## AlMgSe2I (space group No. 10), shear strain of +1.8% between the [001] and [010] directions
PBE+D3(BJ) results
computed minimum vertical band gap: 1.457 eV

## MgZnGe2O6 (space group R3)
HSE06@PBE results
computed minimum vertical band gap: 4.995 eV

## HfSeO, freestanding sheet
HSE06@PBE results
computed minimum vertical band gap: 2.697 eV

## GaAlSb2 (space group R3m), -3% uniaxial strain along [11-20]
PBEsol results
computed minimum vertical band gap: 0.197 eV

## TiZrSr2O6 (space group No. 225), constrained to the Ba2ZrTiO6 lattice
HSE06 results
computed minimum vertical band gap: 3.854 eV

## ScInN2 (space group P4/mmm), +3.6% uniaxial strain along [110], other dimensions held
HSE06 results
computed minimum vertical band gap: 1.479 eV

## Li2Cu2NCl (space group Immm), +1.5% biaxial strain in the (010) plane
PBE0 results
computed minimum vertical band gap: 3.420 eV

## ordered Ge2.5Si0.5N4 (space group No. 216)
HSE06@PBE results
computed minimum vertical band gap: 3.039 eV